Q: What does r2SCAN+rVV10 give for HCl on an initially clean, non-crystalline Al₂O₃ surface (coverage 0.90 per nm², intact) (remark: one small patch, and a learned potential made the glass; at best metastable, as a reacted form is lower in r2SCAN+rVV10)?
A: The shortest bond from adsorbate Cl to surface Al is 2.76 Å, the shortest hydrogen bond (Cl-H···O, from the adsorbate's H to the acceptor) is 2.12 Å and the largest change in Cl-H bond length on adsorption is 0.030 Å.